With r2SCAN, we obtain for Na$_{2}$MnCr$_{2}$Se$_{6}$ (C2/m) a formation energy per atom of -0.98 eV per atom.
Calculations on Hf2SeS2 (Immm) with r2SCAN yield a n(Hf 5d) per atom summed over filled states of 3.0, a n(Se 4p) per atom summed over filled states of 4.6, a selenium 4p band centre (filled states only, Fermi level at zero) of -4.35 eV, a n(S 3p) per atom summed over filled states of 4.5 and a sulfur 3p band centre (filled states only, Fermi level at zero) of -5.13 eV.
With r2SCAN, we obtain for TaPdPt$_{4}$ (C2/m) a 11 component of the elastic stiffness tensor in Voigt notation of 350 GPa, a 12 component of the elastic stiffness tensor in Voigt notation of 228 GPa, a 13 component of the elastic stiffness tensor in Voigt notation of 180 GPa, a 22 component of the elastic stiffness tensor in Voigt notation of 359 GPa, a 23 component of the elastic stiffness tensor in Voigt notation of 219 GPa and a 33 component of the elastic stiffness tensor in Voigt notation of 372 GPa.
With r2SCAN, we obtain for Mg$_{2}$AuIn$_{8}$ (P4/mmm) a Bader volume averaged over Mg sites of 8.7 Å3, a Bader volume averaged over Au sites of 26.1 Å3 and a Bader volume averaged over In sites of 27.9 Å3.
With r2SCAN, we obtain for Tl$_{3}$Mn$_{2}$PaS$_{6}$ (C2/m) a n(Tl 6s) per atom summed over filled states of 1.8, a centre of gravity of the occupied Tl 6s states with respect to the top of the valence band of -4.60 eV, a n(Tl 6p) per atom summed over filled states of 1.0, a n(Mn 3d) per atom summed over filled states of 5.3, a centre of gravity of the occupied Mn 3d states with respect to the top of the valence band of -2.66 eV and a n(Pa 6d) per atom summed over filled states of 2.7.
With r2SCAN, we obtain for Mg$_{3}$MnTa$_{3}$N$_{8}$ (R$\bar{3}$m) a Bader volume averaged over Mg sites of 4.7 Å3, a Bader volume averaged over Mn sites of 7.3 Å3, a Bader volume averaged over Ta sites of 9.8 Å3 and a Bader volume averaged over N sites of 13.8 Å3.
With HSE06, we obtain for Pu2TeI2 (R-3m) a computed energy gap for one spin direction of 3.14 eV.
With r2SCAN+U, we obtain for Zn2Mn(PO4)2 (P-1) a shear modulus μ of 38.7 GPa, an elastic modulus of 101 GPa, a Poisson coefficient of 0.31, a density of 4.20 g/cm^3, a B of 85.4 GPa and a Ranganathan–Ostoja-Starzewski anisotropy index of 1.5.
Calculations on YPd14In (P4/mmm) with r2SCAN yield an imaginary dielectric function ε$_{2}$ (interband only) at 3 eV of 11 and an imaginary dielectric function ε$_{2}$ (interband only) at 5 eV of 6.6.
Calculations on La$_{2}$RhAg (R$\bar{3}$m) with r2SCAN yield a hyperbolic bandwidth of 0.00 eV and a mean ε2 over 800–2500 nm (interband only, no Drude term) of 33.
With r2SCAN, we obtain for SbP4O12 (C2/c) a n(O 2p) per atom summed over filled states of 4.8 and a centre of gravity of the occupied O 2p states with respect to the top of the valence band of -4.21 eV.
With r2SCAN+U+rVV10, we obtain for K3Ag2NiCl8 (P-3m1) a NN Ni–Cl separation of 2.36 angstrom, a NN Ag–Cl separation of 2.37 angstrom and a NN K–Cl separation of 2.94 angstrom.
With r2SCAN, we obtain for Ba$_{2}$Cu$_{2}$PaS$_{5}$ (C2/m) a mean atoms-in-molecules (AIM) charge on Ba of 1.47 e, a mean atoms-in-molecules (AIM) charge on Cu of 0.46 e, a mean atoms-in-molecules (AIM) charge on Pa of 2.13 e and a mean atoms-in-molecules (AIM) charge on S of -1.20 e.
Calculations on K2Nb3O5Cl7 (C2/c) with r2SCAN yield a NN Nb–O separation of 1.78 angstrom, a NN Nb–Cl separation of 2.40 angstrom and a NN K–Cl separation of 3.21 angstrom.
Calculations on K$_{2}$BaOsO$_{4}$ (I$\bar{4}$m2) with r2SCAN yield a hole effective mass in the ab plane of 12 m_0 and an effective hole mass along the crystallographic c axis of 20 m_0.
Calculations on Y$_{2}$Zn$_{4}$GaAl$_{3}$ (P$\bar{4}$m2) with r2SCAN yield an unscreened Drude plasma energy of 4.69 eV, a lowest bare plasma energy over all polarisations of 3.85 eV, an energy of the lowest-lying plasmon of 13.79 eV, a solar absorptance of an opaque sample of 41 %, a luminous transmittance of a 10 nm thick film of 16 % and a hyperbolic bandwidth of 0.00 eV.
Calculations on CaRu$_{2}$B$_{2}$ (C2/c) with r2SCAN yield a Bader volume averaged over Ca sites of 12.8 Å3, a Bader volume averaged over Ru sites of 18.7 Å3 and a Bader volume averaged over B sites of 10.1 Å3.
Calculations on MgInGaF$_{6}$ (P312) with r2SCAN + SOC yield a r2SCAN E$_{g}$ w/ SOC of 4.13 eV.
With HSE06, we obtain for C$_{15}$H$_{8}$OCl$_{4}$ (P1) a computed band-gap energy of 2.99 eV.
Calculations on HfPtGa6 (R-3m) with r2SCAN yield a main component V$_{zz}$ of the EFG tensor at Hf of 24.9 ×10²¹ V/m², a η of the EFG at Hf of 0.00, an absolute value of the nuclear quadrupole coupling constant of hafnium of 2031 MHz, a maximum hafnium nuclear quadrupole resonance (NQR) frequency of 435 MHz, a main component V$_{zz}$ of the EFG tensor at Ga of -13.9 ×10²¹ V/m² and a η of the EFG at Ga of 0.30.
Calculations on Na2Cd3O4 (C2/m) with r2SCAN yield a Bader volume averaged over Na sites of 9.1 Å3, a Bader volume averaged over Cd sites of 17.1 Å3 and a Bader volume averaged over O sites of 15.2 Å3.
Calculations on Sr$_{3}$B$_{2}$S$_{6}$ (C2/c) with r2SCAN yield a 46 component of the elastic stiffness tensor in Voigt notation of -3.2 GPa.
With r2SCAN, we obtain for Pd$_{4}$As$_{3}$Se$_{5}$ (R3) a n(Se 4p) per atom summed over filled states of 4.3 and a selenium 4p band centre (filled states only, Fermi level at zero) of -4.22 eV.
Calculations on VFe$_{2}$Pd$_{6}$ (C2/m) with r2SCAN yield a local magnetic moment on V of -1.92 μ_B and a local magnetic moment on Fe of 3.39 μ_B.